Computed values

compound & symmetry & system & theory & remark & result \\
\hline
zinc-blende AlAs & F-43m & Mg migration by the interstitial mechanism, path: the lowest for long-range travel, charge +2 & HSE06 hybrid DFT & not checked against measurements & migration barrier 1.04 eV; migration volume (positive if pressure raises the barrier) 3.0 Å³; slope of the migration barrier with tensile biaxial strain in the (001) plane -15 meV/%; slope of the migration barrier with tensile strain under uniaxial stress along [110] (minimum over orientations) -25 meV/%; slope of the migration barrier with tensile strain under uniaxial stress along [110] (maximum over orientations) 10 meV/% \\
AlOs & Pm-3m & Pt diffusing by the vacancy mechanism, occupying the Al lattice site, associated with a missing Al atom & RPBE on r2SCAN geometries & not checked against measurements; a lower, disordered structure isn't counted; an upper bound; activation energies built on it missed their lab check & migration barrier (in all three dimensions) 3.95 eV; top of the highest hop in which the guest moves (above the lowest guest-vacancy pair) 1.47 eV \\
NTa & P-6m2 & La diffusing by the vacancy mechanism, occupying the Ta lattice site, associated with a missing Ta atom & RPBE on r2SCAN geometries & not checked against measurements; a structure wasn't relaxed in its final electronic state; activation energies built on it missed their lab check & migration barrier (within the (001) plane) 4.14 eV; upper bound on the migration barrier (in all three dimensions) 4.31 eV; top of the highest hop in which the guest moves (above the lowest guest-vacancy pair) 1.17 eV \\
Ni$_{3}$Si & Pm-3m & Y diffusing by the vacancy mechanism, occupying the Ni lattice site, associated with a missing Ni atom & PBEsol on r2SCAN geometries & not checked against measurements; activation energies built on it missed their lab check & migration barrier (in all three dimensions) 2.04 eV; top of the highest hop in which the guest moves (above the lowest guest-vacancy pair) 2.04 eV \\
CoSi2 & Fm-3m & Be migration by the vacancy mechanism, on Si's site, paired with a vacancy of Si & r2SCAN meta-GGA & not checked against measurements; an upper bound; activation energies built on it missed their lab check & migration barrier (in all three dimensions) 1.69 eV; top of the highest hop in which the guest moves (above the lowest guest-vacancy pair) 0.89 eV \\
diffusion of the pair of substitutional Mn and a vacancy on Ti sites in bulk C54 TiSi2 & - & - & r2SCAN meta-GGA & not checked against measurements & migration barrier 4.03 eV \\
N$_{3}$Ta$_{4}$ & I4/mmm & Os interstitial migration, rock-salt (B1) derivative with ordered vacancies & r2SCAN meta-GGA & not checked against measurements; the ideal crystal is unstable in this method & migration barrier (within the (001) plane) 2.87 eV; upper bound on the migration barrier (in all three dimensions) 3.42 eV; solution energy at the highest saddle (against bulk Os) 9.99 eV \\
migration of interstitial F along the Σ5 (310) symmetric tilt grain boundary about [001] in CsCl-structured NiAl & - & - & RPBE & not checked against measurements; a path might leave an antisite behind & migration barrier (along [1-30]) 1.36 eV; migration barrier in the easiest direction minus the bulk's 0.37 eV; migration barrier in the easiest direction minus the bulk's, plus the segregation energy -1.67 eV \\
AlCTi$_{2}$ & P6$_{3}$/mmc & Sb interstitial migration & r2SCAN meta-GGA & not checked against measurements & migration barrier (within the (001) plane) 1.38 eV; upper bound on the migration barrier (in all three dimensions) 9.43 eV; solution energy at the highest saddle (against bulk Sb) 1.41 eV \\
AlIr & Pm-3m & Ge diffusing by the vacancy mechanism, occupying the Al lattice site, associated with a missing Al atom & RPBE on r2SCAN geometries & not checked against measurements; an upper bound; activation energies built on it missed their lab check & migration barrier (in all three dimensions) 2.23 eV; top of the highest hop in which the guest moves (above the lowest guest-vacancy pair) 1.37 eV \\
W & Im-3m & Bi diffusing by the vacancy mechanism, occupying the W lattice site, associated with a missing W atom & optB86b-vdW on r2SCAN geometries & not checked against measurements & migration barrier (in all three dimensions) 2.42 eV; top of the highest hop in which the guest moves (above the lowest guest-vacancy pair) 0.21 eV; solute-vacancy binding energy (positive if they attract) 1.27 eV \\
C$_{2}$SiTi$_{3}$ & P6$_{3}$/mmc & Pd interstitial migration & optB86b-vdW on r2SCAN geometries & not checked against measurements & migration barrier (within the (001) plane) 0.18 eV; solution energy at the highest saddle (against bulk Pd) 0.80 eV \\
diffusion of the interstitial O along the (112)[1-10] symmetric tilt grain boundary in θ-CuAl2 & - & - & RPBE & not checked against measurements; a path might leave an antisite behind & migration barrier (along [1-10]) 1.65 eV; migration barrier (along [11-1]) 1.65 eV; migration barrier in the easiest direction minus the bulk's 0.58 eV; migration barrier in the easiest direction minus the bulk's, plus the segregation energy 0.35 eV \\
CHf & Fm-3m & Ni diffusing by the vacancy mechanism, occupying the C lattice site, associated with a missing C atom & optB86b-vdW on r2SCAN geometries & not checked against measurements; activation energies built on it missed their lab check & migration barrier (in all three dimensions) 3.14 eV; top of the highest hop in which the guest moves (above the lowest guest-vacancy pair) 1.36 eV \\
diffusion of the pair of substitutional Sb and a vacancy on Si sites along the coincidence interface of tetragonal WSi2(110) with Ti-terminated TiN(111) & - & coincidence-site match of 4:9 surface cells, θ = 0.2°, TiN strain 1.2%, 0.4% & r2SCAN meta-GGA & this method missed its lab check; an idealized interface & migration barrier (along [-111]) 2.63 eV; migration barrier (in the plane, perpendicular to [-111]) 2.63 eV; migration barrier in the easiest direction minus the bulk's 1.57 eV; migration barrier in the easiest direction minus the bulk's, plus the segregation energy 0.46 eV \\
diffusion of the B interstitial or interstitialcy along the Σ3 (111)[1-10] symmetric tilt grain boundary in diamond-cubic Si & - & Q = +1 & HSE06 hybrid DFT & not checked against measurements; no finite-size charge correction; not relaxed in its magnetic state & migration barrier (along [1-10]) 1.04 eV; migration barrier (along [11-2]) 1.04 eV; migration barrier in the easiest direction minus the bulk's 0.28 eV \\